orthorhombic GaLi₃Rb₂O₄ in #72 by r²SCAN -> effective electron mass in the c direction 0.40 m0, me*[010] 0.46 m0, electron m* (∥ a) 0.47 m0
Na4LaNp3Se8 in R-3m by r2SCAN+rVV10 -> effective mass of electrons in the (001) plane 0.45 m0, effective electron mass in the c direction 0.74 m0